First-principles data

r2SCAN + a Boltzmann size-effect model gives epsilon-dititanium nitride ((100) top surface, current in that plane and perpendicular to [001], single crystal with fully diffuse surfaces) (remark: not checked against measurements; its bulk resistivity comes from a calculation that missed its lab check) a 295 K resistivity of a square nanowire, 5 nm × 5 nm cross-section of 79.2 μΩ·cm, a 295 K resistivity of a square nanowire, 10 nm × 10 nm cross-section of 57.6 μΩ·cm and a 295 K resistivity of a square nanowire, 20 nm × 20 nm cross-section of 47.0 μΩ·cm.